DFT results

| crystal | symmetry | system | functional | result |
|---|---|---|---|---|
| BaLa2CoS5 | I4/mcm | at 300 K | r²SCAN | lattice contribution to the thermal conductivity parallel to a 1.5 W m⁻¹ K⁻¹; b-axis lattice thermal conductivity 1.5 W m⁻¹ K⁻¹; κph ∥ c 1.5 W m⁻¹ K⁻¹ |
| tetragonal intermetallic La2IrPt3Al4 | P-4m2 | - | r²SCAN | a-axis plasma energy 4.4 eV; ωp (E ∥ c) 2.9 eV |